First-principles data

crystal; symmetry; functional; remark; highest phonon wavenumber at q = 0 (without LO–TO splitting) [cm⁻¹]
In5N4; R-3m, #166; rVV10; without LO-TO splitting; 465